DD-PBE0 predicts that interstitial oxygen in amorphous InGaZnO4 (remark: a learned potential made the glass; not checked against measurements; it may sooner change its charge at some sites; a lower hop is often missed) has a standard deviation over sites of the lowest single-hop barrier (charge -2, the spare oxide ion moves on) of 0.32 eV.
HSE06 (relaxed in HSE06) predicts that an O vacancy with one H inside, in amorphous InMgO (cation ratio In:Mg = 5:1) (remark: a learned potential made the glass; not checked against measurements) has a site-to-site standard deviation of the minimum single-hop barrier from metal-bound H to a hydroxyl, q = +1 of 0.13 eV.
DFT-r2SCAN gives interstitial F in amorphous In-Ga-Zn oxide (In:Ga:Zn = 5:1:3) (remark: a learned potential made the glass; not checked against measurements; a lower hop is often missed; one hop doesn't show how mobile it is) a standard deviation across sites of the lowest single-hop activation energy of F, charge -1 of 0.31 eV.
DD-PBE0 predicts that oxygen vacancy in amorphous In–Ga–Sn–O (In:Ga:Sn = 1:1:1) (remark: a learned potential made the glass; not checked against measurements) has a σ_sites of the minimum single-hop vacancy hopping barrier, q = +2 of 0.39 eV.
DD-PBE0 gives Cl interstitial in amorphous In-Ga-O (In:Ga = 1:5) (remark: a learned potential made the glass; not checked against measurements; a lower hop is often missed; one hop doesn't show how mobile it is) a standard deviation across sites of the lowest single-hop activation energy of Cl, charge -1 of 0.73 eV.
DD-PBE0 predicts that oxygen vacancy in amorphous In–Mg–Zn–O (In:Mg:Zn = 3:1:2) (remark: a learned potential made the glass; not checked against measurements) has a σ_sites of the minimum single-hop vacancy hopping barrier, q = +2 of 0.31 eV.
HSE06 (relaxed in HSE06) predicts that H_i in a-In-Si-Zn-O (In:Si:Zn = 3:1:2) (remark: a learned potential made the glass; not checked against measurements; in r2SCAN it would probably ionise first at some sites; a larger cell would probably lower r2SCAN's barrier at some sites) has a site-to-site standard deviation of the minimum single-hop barrier from metal-bound H to a hydroxyl, q = -1 of 0.36 eV.
DD-PBE0 gives H interstitial in amorphous In-Si-O (In:Si = 5:1) (remark: a learned potential made the glass; not checked against measurements; only 6 of 18 sites gave a value; in r2SCAN it would probably ionise first at some sites; a larger cell would probably lower r2SCAN's barrier at some sites) a site-to-site standard deviation of the minimum single-hop barrier from metal-bound H to a hydroxyl, q = -1 of 0.43 eV.
DFT-HSE06 predicts that F interstitial in amorphous In-Ga-O (In:Ga = 3:1) (remark: a learned potential made the glass; not checked against measurements; a lower hop is often missed; one hop doesn't show how mobile it is) has a standard deviation across sites of the lowest single-hop activation energy of F, charge -1 of 0.43 eV.
HSE06 (relaxed in HSE06) predicts that fluorine incorporated in place of oxygen in an amorphous Ga-Zn-O network (Ga-to-Zn ratio of 5 to 1) (remark: a learned potential made the glass; not checked against measurements; a lower hop is often missed; one hop doesn't show how mobile it is) has a standard deviation across sites of the lowest single-hop activation energy of F, charge +1 of 0.58 eV.
DFT-HSE06 gives Cl on O's site in amorphous In-Ga-Zn oxide (In:Ga:Zn = 1:3:6) (remark: a learned potential made the glass; not checked against measurements; a lower hop is often missed; one hop doesn't show how mobile it is; the sites that gave a value needn't be typical) a standard deviation across sites of the lowest single-hop activation energy of Cl, charge +1 of 0.90 eV.
DFT-r2SCAN predicts that Cl interstitial in amorphous In-Ga-O (In:Ga = 2:1) (remark: a learned potential made the glass; not checked against measurements; a lower hop is often missed; one hop doesn't show how mobile it is; the sites that gave a value needn't be typical) has a standard deviation across sites of the lowest single-hop activation energy of Cl, charge -1 of 0.31 eV.
DD-PBE0 predicts that F interstitial in amorphous In-Zn-O (In:Zn = 1:3) (remark: a learned potential made the glass; not checked against measurements; a lower hop is often missed; one hop doesn't show how mobile it is) has a standard deviation across sites of the lowest single-hop activation energy of F, charge -1 of 0.37 eV.
DD-PBE0 predicts that H interstitial in amorphous In-Y-O (In:Y = 5:1) (remark: a learned potential made the glass; not checked against measurements) has a standard deviation among sites of the lowest single-hop oxygen-to-oxygen proton hopping barrier, charge state +1 of 0.25 eV.
DFT-HSE06 predicts that F on O's site in amorphous In-Ga-Zn oxide (In:Ga:Zn = 1:2:1) (remark: a learned potential made the glass; not checked against measurements; a lower hop is often missed; one hop doesn't show how mobile it is) has a standard deviation across sites of the lowest single-hop activation energy of F, charge +1 of 0.41 eV.
DD-PBE0 gives an O vacancy with one H inside, in amorphous InWO (cation ratio In:W = 14:1) (remark: a learned potential made the glass; not checked against measurements; only 6 of 12 sites gave a value; in r2SCAN it would probably ionise first at most sites) a site-to-site standard deviation of the minimum single-hop barrier from metal-bound H to a hydroxyl, q = +1 of 0.15 eV.